According to r2SCAN+rVV10, Zn_4 on a bare (110)-oriented rutile TiO2 substrate (unreacted with the surface) (remark: this method missed its lab check; depends on the slab's thickness; the flat form isn't level) has an energy of the heaped or upright form less the flat-lying form of 0.63 eV.
At the GGA-PBEsol level, the Co cluster of 5 atoms on β-Si3N4(10-10) carrying 4.5 NH2/nm² and 4.5 NH/nm² (unreacted with the surface) (remark: the same calculation in r2SCAN+rVV10 missed its lab check; may include a change of the surface itself; rests on an intact structure that is metastable against reacting with the surface; the flat form isn't level) shows an energy of the heaped or upright form less the flat-lying form of -1.40 eV.